intermetallic Sc4CoNi2Au [R-3m, #166] was studied in r2SCAN meta-GGA, where its largest sphere-integrated spin magnetic moment equals 1.41 μB. AuAsP2O8 [C2/m] was studied in r2SCAN shifted to the HSE06 gap+SOC, where its n(0) equals 1.74, its electronic part of the relative permittivity (εel) equals 3.01, its real refractive index (589 nm) equals 1.77, its long-wavelength refractive-index anisotropy equals 0.078, its optical birefringence at 589 nm equals 0.103 and its Abbe number equals 20. Within r2SCAN meta-GGA, WNi9Si2 (tungsten nickel silicide) [P4/mmm, #123] is found to have a bandwidth of hyperbolic dispersion of 0.00 eV and a mean imaginary part of the interband dielectric function from 800 to 2500 nm of 48. MoRhP (molybdenum rhodium phosphide) [Pnma, #62] was studied in r2SCAN meta-GGA, where its Vzz(Mo) equals -11.8 ×10²¹ V/m², its (Vxx − Vyy)/Vzz at the Mo site equals 0.48, its magnitude of the Mo quadrupole coupling constant equals 6.28 MHz, its highest nuclear quadrupole resonance frequency of molybdenum equals 1.81 MHz, its Vzz(Rh) equals -2.71 ×10²¹ V/m² and its (Vxx − Vyy)/Vzz at the Rh site equals 0.34. PrFeO3 (praseodymium iron oxide) [Pnma, #62] was studied in r2SCAN+U, where its largest local spin moment inside an atomic sphere, neglecting 4f moments equals 3.93 μB, its average spin splitting within 1 eV below the valence band maximum equals 0.010 eV, its mean spin-splitting energy over the first 1 eV of the unoccupied bands equals 0.004 eV and its E(best non-AM order) − E(best AM order) equals 33 meV per magnetic atom. MgZn2WN4 (magnesium zinc tungsten nitride) [I-42m, #121] was studied in r2SCAN shifted to the HSE06 gap, where its n(0) equals 2.39, its electronic part of the relative permittivity (εel) equals 5.70, its real refractive index (589 nm) equals 2.48, its long-wavelength refractive-index anisotropy equals 0.093, its optical birefringence at 589 nm equals 0.112 and its Abbe number equals 20. intermetallic La3AgAl [C2/m, #12] was studied in r2SCAN meta-GGA, where its mean Bader charge on lanthanum atoms equals 0.90 e, its mean Bader charge on silver atoms equals -1.36 e and its mean Bader charge on aluminum atoms equals -1.34 e. Within r2SCAN meta-GGA, GeSe4Y5 [Immm, #71] is found to have a C11 of 138 GPa, a C12 of 23.7 GPa, a C13 of 74.4 GPa, a C22 of 201 GPa, a C23 of 23.0 GPa and a C33 of 134 GPa. YFeCo [P-6m2] was studied in r2SCAN meta-GGA, where its net magnetization equals 0.00 μB per atom. intermetallic Sc6PdAg5 [Cmmm, #65] was studied in r2SCAN meta-GGA, where its density of states at the Fermi level equals 0.69 per eV per atom. Within r2SCAN+SOC, GdCl3 (gadolinium(III) chloride) [Cmcm, #63] is found to have a spin magnetization of 0.85 T. Experiment gives GdCl3 (P63/m) a saturation magnetisation of 0.845 T (extrapolated to 0 K). Within r2SCAN meta-GGA, intermetallic ScAgAu4 [C2/m, #12] is found to have a mean imaginary part of the interband dielectric function from 800 to 2500 nm of 32. Within r2SCAN meta-GGA, ordered ZnGa1.5Al0.5 [Cmmm, #65] is found to have a formation energy per atom of 0.14 eV atom⁻¹. PdInGe [F-43m] was studied in r2SCAN meta-GGA, where its palladium 4d density of states at the Fermi energy per eV per palladium atom equals 0.14, its indium 5s density of states at the Fermi energy per eV per indium atom equals 0.044, its indium 5p density of states at the Fermi energy per eV per indium atom equals 0.23, its germanium 4s density of states at the Fermi energy per eV per germanium atom equals 0.044 and its germanium 4p density of states at the Fermi energy per eV per germanium atom equals 0.45. Within r2SCAN+U, CrMoF6 (chromium molybdenum fluoride) [R-3, #148] is found to have an avg. spin mag. moment per Cr (own + induced) of 3 μB and an avg. spin mag. moment per Mo (own + induced) of 3 μB. C9H3Cl4NO2 [P212121, #19] was studied in r2SCAN+rVV10, where its mean Bader charge on carbon atoms equals 0.42 e, its mean Bader charge on hydrogen atoms equals 0.13 e, its mean Bader charge on oxygen atoms equals -1.14 e, its mean Bader charge on nitrogen atoms equals -1.24 e and its mean Bader charge on chlorine atoms equals -0.17 e.